According to PBE+D3(BJ), a neutral vacancy on the O sublattice ($\mathrm{V_{O}}$) in alpha-SnO (space group P4/nmm) (32 atoms/cell) has a mean radial shift ⟨Δr⟩ of the defect's first neighbours (negative if inward) of -0.044 Å and a maximum host-atom displacement Δr$_{max}$ of 0.046 Å.

According to LDA, rock-salt TiN (space group Fm-3m) has a density of electronic states g(E) within roughly 0.2 eV on either side of the Fermi level of 0.424 states/eV per atom and a mean Fermi velocity ⟨v$_{F}$⟩ of 7.006 10⁵ m/s.